Simulation summary

formula; symmetry; method; directionally averaged hole effective mass (harmonic mean) [m_0]
Cd4SSeTe2; P3m1; r²SCAN; 0.254